AgMnOSe in P4/nmm / r²SCAN / ε″ (interband, 0.5 eV): 35 / ε″ (interband, 0.75 eV): 15 / ε″ (interband, 1 eV): 6.5 / ε″ (interband, 1.25 eV): 3.5 / ε″ (interband, 1.5 eV): 2.4 / ε″ (interband, 2 eV): 0.28
Ti2Pd3Ag in P4mm / r²SCAN / ε″ (interband, 3 eV): 21 / ε″ (interband, 5 eV): 7.8
BaPdInGa in R3m, rhombohedral / r²SCAN / ε″ (interband, 3 eV): 8.3 / ε″ (interband, 5 eV): 4.8
Hf4NS5 in C2/m, monoclinic / r²SCAN / ε″ (interband, 0.5 eV): 12 / ε″ (interband, 0.75 eV): 3.6 / ε″ (interband, 1 eV): 1.1 / ε″ (interband, 1.25 eV): 0.80 / ε″ (interband, 1.5 eV): 4.2 / ε″ (interband, 2 eV): 20
LuNi4As2 in P42/mnm, tetragonal / r²SCAN / ε″ (interband, 3 eV): 9.8 / ε″ (interband, 5 eV): 8.5
antiperovskite Mn3AgN in Pm-3m / r²SCAN / ε″ (interband, 0.5 eV): 19 / ε″ (interband, 0.75 eV): 16 / ε″ (interband, 1 eV): 14 / ε″ (interband, 1.25 eV): 14 / ε″ (interband, 1.5 eV): 14 / ε″ (interband, 2 eV): 18
YScGeSe in R3m / r²SCAN / ε″ (interband, 3 eV): 9.7 / ε″ (interband, 5 eV): 5.6
Sc3Ru4In in R-3m, rhombohedral / r²SCAN / ε″ (interband, 3 eV): 15 / ε″ (interband, 5 eV): 13